Calculated properties

crystal & symmetry & theory & mean interatomic distance between silicon and its 4 nearest neighbouring atoms [angstrom] \\
\hline
orthorhombic Mn2SrSiGe & #63 & r2SCAN & 2.533 \\